PBEsol on HSE06 geometries gives Oᵢ–Hf_In in IGZO (#10) (Ga and Zn ordered in rows, charge +2, spin 1/2, on the In site with 6 O at a mean 2.19 Å, about Cs symmetry, nucleus: Ga with 5 O at 1.86 to 2.22 Å, 2.22 Å from the atom with the most spin) an e²qQ/h for ⁶⁹Ga of 20.2 MHz and a ∫(ρ↑ − ρ↓) dV over the atom's Voronoi cell of -0.001 electrons.